Simulation summary

Ga2PdSc3 in P4/mmm, tetragonal by PET-OMat-S (machine-learned potential) → lowest zone-centre optic mode frequency (negative when imaginary) 85.80 cm-1
Sn2Zn2Cu4Se7S in P1, triclinic, at 1.5 GPa by GGA-PBEsol → lowest zone-centre optic mode frequency (negative when imaginary) 36.96 cm-1
AlTaF6 in Fm-3m, cubic by GGA-PBEsol → lowest zone-centre optic mode frequency (negative when imaginary) -37.71 cm-1, average high-frequency dielectric constant 2.371, n_∞ (orientational average) 1.540, linear birefringence (e-ray index minus o-ray index) 0.000
Zn4CsP2As in P4/mmm, tetragonal by PET-MAD-S 1.6 (machine-learned potential) → lowest zone-centre optic mode frequency (negative when imaginary) 51.88 cm-1